Simulation summary

crystal, symmetry, case, functional, remark, summed spin population Σρ(Fe) [electrons], summed spin population Σρ(La) [electrons], summed spin population Σρ(O) [electrons]
hexagonal La2O3, #164, "point defect Fe(La), charge state +1, S = 3, approximately Cs symmetry", PBEsol on HSE06 geometries, not a gapped ground state in this method, 3.91, 0.07, 2.02